orthorhombic MgZn₂Te₃ in Imm2, (100)-oriented surface, 4.4 Å film
functional: HSE06@PBE
ionization potential: 6.08 eV

monoclinic HfPtS₂Se₂ in Pm, two-dimensional (2D) nanosheet, 1 layer
functional: r2SCAN+D3(BJ)
remark: doubtful
ionization potential: 5.68 eV

trigonal GaAlNAs in P3m1, (11-20)-oriented surface, 7.0 Å film
functional: LDA
ionization potential: 5.01 eV

cesium tin(IV) iodide double perovskite, (111)-oriented surface, 7.0 Å film
functional: PBE
ionization potential: 5.77 eV
experiment: Cs2SnI6 (Fm-3m): ionisation energy 5.92 eV (approximate value, X-ray photoelectron spectroscopy)

orthorhombic Al₃As₂Sb in Imm2, (100)-oriented surface, 6.2 Å film
functional: HSE06@PBE
ionization potential: 5.56 eV

2H-silicon carbide, (10-10)-oriented surface, 8.0 Å film, hydrogen-capped
functional: PBEsol
ionization potential: 4.95 eV

In2Ga4SeS5 in Cm, sheet, 2 layers
functional: r2SCAN+D3(BJ)
remark: doubtful
ionization potential: 5.98 eV

Mg2Cd2HgS5 in R3m, (11-20) surface, 6.1 Å film
functional: PBEsol
ionization potential: 5.87 eV

tetragonal In₂AlSb₃ in I-4m2, (100)-oriented surface, 6.8 Å film
functional: PBE+D3(BJ)
ionization potential: 4.51 eV

tetragonal ordered Mg₀.₈Cd₀.₂S in I-4m2, (100)-oriented surface, 4.0 Å film
functional: PW91
ionization potential: 6.17 eV

monoclinic ordered Hf₀.₅Zr₀.₅O₂ in P2₁/m, (010)-oriented surface, 7.1 Å film
functional: PBEsol
ionization potential: 5.85 eV

rhombohedral MgZrN₂ in R-3m, (11-20)-oriented surface, 9.7 Å film
functional: r2SCAN+rVV10
ionization potential: 4.09 eV

rhombohedral LiAgCl₂ in R-3m, (11-20)-oriented surface, 7.4 Å film
functional: PBEsol
ionization potential: 5.86 eV

yttrium orthoaluminate, (11-20) thin film, about 11 Å thick (on the ordered crystal's own axes), with S for the outermost O
functional: PBE
ionization potential: 7.39 eV

GdFeO3-type barium zirconium sulfide, (100)-oriented surface, 7.1 Å film
functional: HSE06@PBE
ionization potential: 6.66 eV

rhombohedral Li₂TaNbO₆ in R-3, (11-20)-oriented surface, 10.4 Å film
functional: PBE
remark: doubtful: the cells may differ in a second way, such as a distortion that only some of them made, so their differences needn't come from the stated change
ionization potential: 6.81 eV

Al6P3Sb2As in C2, (100) surface, 6.1 Å film
functional: PBE
ionization potential: 5.34 eV

In3P2As in Imm2, (010) surface, 12.6 Å film
functional: PW91
ionization potential: 5.00 eV

rhombohedral MgS₂ in R-3m, (11-20)-oriented surface, 3.9 Å film
functional: PBEsol
ionization potential: 5.63 eV

monoclinic BiSbTe₃ in C2/m, two-dimensional (2D) nanosheet, 2 layers
functional: r2SCAN+rVV10
ionization potential: 4.94 eV

indium nitride, (11-20) thin film, about 7 Å thick, with Ga for the outermost In
functional: r2SCAN
ionization potential: 5.90 eV

chalcopyrite cadmium germanium arsenide in I-42d, (110)-oriented surface, 6.3 Å film
functional: PBE
ionization potential: 4.98 eV

tetragonal Sc₂AlN₃ in I4/mmm, (110)-oriented surface, 11.0 Å film
functional: LDA
ionization potential: 4.01 eV

trigonal InAlAsSb in P3m1, (11-20)-oriented surface, 13.0 Å film
functional: PBE
ionization potential: 4.88 eV